## CdIn4P4Se (R3m, #160), electrons in the conduction band
HSE06 with spin–orbit coupling results
absolute Seebeck coefficient S(T = 300 K) at doping level N = 1e+18 cm⁻³: -195 μV K⁻¹
absolute Seebeck coefficient S(T = 300 K) at doping level N = 1e+19 cm⁻³: -63 μV K⁻¹

## CuNi2O4 (Fd-3m, #227)
r²SCAN+U results
volume per atom: 9.7 Å^3/atom

## SrBiCuOSe2 (P21/m), holes
r²SCAN with spin–orbit coupling results
remark: The undoped crystal's own electrons and holes change the coefficient by 10 μV/K or more up to 10¹⁸ per cm³ at 600 K and up to 10¹⁹ at 900 K, and the second set's often at heavier doping and lower temperature too. Those values, of which some even have their sign reversed, hang on the gap, and on giving electrons and holes the same relaxation time. r2SCAN usually makes a gap too narrow. HSE06 gives these bands a gap of 1.40 eV
maximum power factor divided by relaxation time at 300 K: 8.9 ×10¹⁰ W/(m K² s)
maximum power factor divided by relaxation time at 600 K: 20 ×10¹⁰ W/(m K² s)
maximum power factor divided by relaxation time at 900 K: 26 ×10¹⁰ W/(m K² s)

## Be(OH)2 (P212121)
DFT-r2SCAN results
first-neighbor distance r(O–H): 0.97 Å
first-neighbor distance r(Be–O): 1.62 Å

## Ca3Cr2O8 (C2)
r²SCAN+U and HSE06 results
remark: signs depend on the cell's orientation
piezoelectric charge constant (d34): 13.6 pC/N
piezoelectric charge constant (d36): 1.0 pC/N

## Sc3GaO6 (R-3, #148)
DFT-HSE06 results
electronic dielectric constant: 3.88
refractive index n: 1.97
double refraction: 0.015
sub-gap reflectivity R: 0.107
αe: 13.3 Å³ per formula unit

## cotunnite-type thorium disulfide, hole carriers
r²SCAN with spin–orbit coupling results
absolute Seebeck coefficient S(T = 900 K) at doping level N = 1e+18 cm⁻³: 700 μV K⁻¹
absolute Seebeck coefficient S(T = 900 K) at doping level N = 1e+19 cm⁻³: 504 μV K⁻¹
absolute Seebeck coefficient S(T = 900 K) at doping level N = 1e+20 cm⁻³: 314 μV K⁻¹
absolute Seebeck coefficient S(T = 900 K) at doping level N = 1e+21 cm⁻³: 148 μV K⁻¹

## BaSrMgSbP (Cmc21, #36)
r²SCAN+rVV10 results
E above hull: 19 meV atom⁻¹
E_coh per atom: 3.67 eV atom⁻¹
ρ_calc: 4.17 g cm⁻³
E_form (SOC): -1.202 eV atom⁻¹